Task: estimate the r2SCAN meta-GGA result for spinel CdAl<sub>2</sub>O<sub>4</sub>.
Answer: density 5.22 g/cm³, energy above competing phases 28 meV/atom and cohesive energy 5.49 eV/atom

Task: estimate the phonons at Γ and the response to a field (r2SCAN+rVV10) result for AgAuGaAlTe<sub>4</sub> [#82] (temperature: 600, bands: hse06, carriers: holes, doping: 19).
Answer: static permittivity, as AMSET was given it 13.3 and polar phonon's effective energy 12 meV